Computed values

Mg3MnO4 in Cmmm / r2SCAN+rVV10 (remark: doubtful) / hole mass (harmonic mean over directions) 2.834 m_e
Ca2AuO2Cl in R-3m, (0001)-plane biaxial strain: +1% / r2SCAN (remark: doubtful) / hole mass (harmonic mean over directions) 7.295 m_e
Mg5SSe4 in Immm / TASK / hole mass (harmonic mean over directions) 0.632 m_e
C2H8N6NiS2 in P2_1/c, under 4 GPa / r2SCAN+rVV10 (remark: doubtful) / hole mass (harmonic mean over directions) 3.991 m_e
C2HgN2Se2 in C2/m, under 1 GPa / LDA / hole mass (harmonic mean over directions) 0.629 m_e
alpha-cristobalite GeO2, uniaxial ε_[110] = -2.4%, ε⊥ = 0 / PBEsol (remark: doubtful) / hole mass (harmonic mean over directions) 2.552 m_e
AgCu7O4 in C2/m / PBEsol (remark: doubtful) / hole mass (harmonic mean over directions) 0.816 m_e
PbCd4S5 in R3m / PBEsol / hole mass (harmonic mean over directions) 1.052 m_e